DFT results

With r2SCAN+U, we obtain for Ba2SrY2Cu2PtO10 in C2/m, #12 a mass density of 6.73 g/cm³ and a decomposition energy (negative if stable) of -7 meV per atom.

Calculations on Ra6Pt2TlBi in Pmn21 with r2SCAN+rVV10 yield a mass density of 8.44 g/cm³, a decomposition energy (negative if stable) of 30 meV per atom, a cohesive energy Ec of 3.38 eV atom⁻¹ and a Fermi-level density of states of 0.36 per eV per atom.

Calculations on Pa2Sn5Ge in P4/mmm with r²SCAN yield a mass density of 9.77 g/cm³, a decomposition energy (negative if stable) of 25 meV per atom, a cohesive energy Ec of 4.39 eV atom⁻¹ and a Fermi-level density of states of 0.75 per eV per atom.

With r²SCAN, we obtain for α-Zn3(PO4)2 in C2/c a mass density of 3.83 g/cm³ and a decomposition energy (negative if stable) of -20 meV per atom. When it is measured, the density is 3.83 g/cm³ (monoclinic).